DFT results

hydroxylated wz-ZnO(0001) (5.6 μ-OH nm⁻²), surface Zn atom (bonded to 3 O, and to S of the adsorbate; 1.1 Å below the adsorbate-free surface's top heavy atom) beside reacted EtSH (split into C2H5S (on Zn) and H (on O)), coverage 0.92 per nm²; HSE06 ΔSCF on r2SCAN+rVV10 geometries (remark: its lab check passed, but had no case like this; the slab has an unscreened polarization field; the slab's own field lowers the top's lines by roughly 0.2 eV against the substrate's; other products may be lower); Zn 2p3/2 binding energy shift relative to the substrate peak 0.46 eV
bare a-InGaZnO4, surface Zn atom (bonded to 3 O, and to Cl of the adsorbate; 1.5 Å below the adsorbate-free surface's top heavy atom; one of 2 alike) beside reacted HCl (split into Cl (on Zn) and H (on O)), coverage 0.86 per nm²; HSE06 ΔSCF on r2SCAN+rVV10 geometries (remark: its lab check passed, but had no case like this; one small patch, and a learned potential made the glass; other products may be lower); Zn 2p3/2 binding energy shift relative to the substrate peak 0.33 eV